CaIrP, thin film exposing the (100) face, roughly 8 angstroms thick, using the ordered phase's crystallographic axes, outermost calcium atoms replaced by strontium | GGA-PBEsol | net magnetic moment μ 0.02 μ_B/atom
monoclinic In₃Ga₃S₂Te₄ (Cm), P substituting for S (site 1 of 2), substituted fraction x = 1/6 | HSE06+D3(BJ) (remark: doubtful) | substitutional energy 2.02 eV
tetragonal IrIn₂(101) (I4/mcm), film thickness 12.8 Å | GGA-PBEsol | surface energy γ 1.05 J m⁻²
triclinic CaTiPbO₅ (P1̄) | GGA-PBEsol | formation energy per atom -2.29 eV/atom
monoclinic Au₃InSbBi (P2₁/m) | r²SCAN | density of states within about 0.4 eV of the Fermi energy 0.406 states/eV per atom
Sc2HfZr4Ti (P4/mmm), neutral Sc vacancy (next to 4 Hf and 8 Zr), 32-atom cell, from the pure elements | SevenNet-0 (machine-learned potential) | energy of formation 1.79 eV
monoclinic ordered GaAs₀.₅Sb₀.₅ (P2₁), neutral vacancy on the Sb sublattice, relative to the pure elements, supercell of 32 atoms | LDA (remark: doubtful: it includes the strain energy of another functional's geometry) | energy of formation 0.78 eV
tetragonal HfAuAg(110) (P4/mmm), film thickness 9.9 Å | r²SCAN | density of states within about 0.2 eV of the Fermi energy 0.422 states/eV per atom